First-principles data

r2SCAN molecular dynamics predicts that a primary knock-on oxygen atom in SiO2 (α-quartz structure, PKA coordinated by 2 Si, 180-atom supercell, T = 0 K, recoil direction ~3° from [0001] and 68° from the direction to a bonded neighbor, impact parameter 1.2 Å to the O atom 3.0 Å ahead, single trajectory at a PKA energy of 14.3 eV) has a PKA displacement at t = 27.98 fs of 2.27 Å, a PKA displacement at t = 41.48 fs of 2.56 Å, a PKA displacement at t = 63.83 fs of 3.13 Å, a PKA displacement at t = 93.43 fs of 3.28 Å, a PKA displacement at t = 138.43 fs of 3.29 Å and a PKA displacement at t = 209.68 fs of 3.14 Å.

PBEsol + dilute-defect thermodynamics with r2SCAN vibrations predicts that a Si self-interstitial (Si_i) in palladium silicide (PdSi) (Pnma, no. 62) (in an interstitial hole (non-split), lowest formation energy among the sites found) (remark: not checked against measurements) has a base-10 logarithm of the equilibrium number of defects per lattice site at 400 °C in the stoichiometric compound of -21.5, a log₁₀ of the thermal-equilibrium defect concentration per lattice site at 400 °C for an 0.2 at.% Pd excess of -25.9 and a log₁₀ of the thermal-equilibrium defect concentration per lattice site at 400 °C for an 0.2 at.% Si excess of -17.4.

ωB97M-V//ωB97X-D3(BJ) predicts that the ion-pair process e⁻ + Co(CO)4 → [Co(CO)3]⁻ + [CO]⁺ + e⁻ (gas phase) (remark: not checked against measurements; far from the other functionals; the double hybrid and the other functionals disagree) has a 0 K thermochemical limit for the reaction of 14.01 eV.

HSE06-D3(BJ)//r2SCAN+rVV10 predicts that the etch step CCl4(g) → CCl3 (near the surface, with no covalent bond to it) + Cl (on 1 Zr), where the CCl3 is held as a cation (CCl4 breaking its C-Cl bond) on clean monoclinic ZrO2(-111) surface (1.33 nm² supercell) (remark: not checked against measurements) has an intrinsic activation energy (relative to the adsorbed reactant) of 1.30 eV, an E_TS relative to the separated reactants of 0.42 eV, an E_b,rev of 0.11 eV and an overall energy barrier (largest energy rise from any state to any later state) of 1.30 eV.